Computed values

TiZr2SnS8 in C2/m was studied in HSEsol (remark: doubtful: it includes the strain energy of another functional's geometry), where its mixing energy relative to TiSn3S8 and TiZr3S8 in the R-3m structure equals 35.01 meV per atom.